## InNiRuZr (F4̄3m)
HSE results
min. optical phonon freq. at Γ (imag. as negative): 154.2 cm-1

## γ-Mg₂GeO₄, -1.5% [001] uniaxial strain
vdW-DF2 results
min. optical phonon freq. at Γ (imag. as negative): 195.7 cm-1

## Ti₂NbSiC₄ (P3m1)
MACE-MPA-0 (machine-learned potential) results
min. optical phonon freq. at Γ (imag. as negative): 78.69 cm-1

## Pt₃Nb₂ (I4/mmm), fixed Hf₂Pt₃ cell
HSE results
min. optical phonon freq. at Γ (imag. as negative): -42.93 cm-1

## AlInCu₂OSe₃ (P1)
r²SCAN results
min. optical phonon freq. at Γ (imag. as negative): 47.63 cm-1

## W₂ZrTa₃ (P4/mmm), +3% [001] uniaxial strain
r²SCAN results
min. optical phonon freq. at Γ (imag. as negative): 58.35 cm-1

## Hg₃ZnS₃Te (Pmn2₁)
Stillinger-Weber (force field) results
min. optical phonon freq. at Γ (imag. as negative): 48.06 cm-1

## Ag₂Te₂Se (C2/m), applied [100]–[010] shear of +2.4%
r²SCAN results
min. optical phonon freq. at Γ (imag. as negative): 41.77 cm-1